Computed values

At the VASP (PBEsol, Makov-Payne) level, four-coordinate vacancy with Ti and Al neighbors in HfO2 (Δμ(O) = −1.8 eV) shows an adiabatic detrapping energy of the first captured electron of 1.07 eV, an optical detrapping energy of the first captured electron of 1.97 eV and an effective U of 0.485 eV.